First-principles data

tetragonal PbTiO<sub>3</sub> by TPSS -> calculated E<sub>g</sub> (direct) 2.421 eV